Q: What does r²SCAN+rVV10 give for an isolated Ir adatom on the bare Si–O–Si-reconstructed α-quartz SiO$_2$(0001) slab?
A: The shortest distance to an O atom at the most stable adsorption site is 1.95 angstrom, the adatom height at the lowest-energy site, relative to the outermost atom of the clean surface is 0.25 angstrom, the Bader charge at the most stable site is -0.22 e and the adatom spin moment magnitude (Hirshfeld) at the preferred adsorption site is 0.81 μB.